DFT results

- the reaction Al(CH3CH(CH2)CH3)3* → Al(CH3CH(CH2)CH3)2* + CH3CH(CH2)CH3* on Al-terminated RuAl(100) precovered with 1.2 chd per nm², 1.61 nm² cell, chd: 1,3-cyclohexadiene: RPBE//rev-vdW-DF2 (remark: the path may rise further; any barrier to entering the layer is left out; only an estimate, as no saddle converged) apparent activation energy relative to the gas-phase reactant 1.02 eV
- cubic BN in F-43m, substitutional Cu impurity at the B site, q = -1, S = 1/2, n<sub>def</sub> = 1 × 10²⁰ cm⁻³, no scattering by free electrons or holes: HSE06 (partly with r2SCAN force constants) + T-matrix and Boltzmann transport (remark: the same calculation in r2SCAN missed its lab check on dopants that give free carriers; leaves out scattering by the defect's spin or reorientation; rough, as its electronic state depends on the k-points; the force constants are rough) LTC at 300 K with the defect modelled solely by its mass difference ΔM 392 W/m·K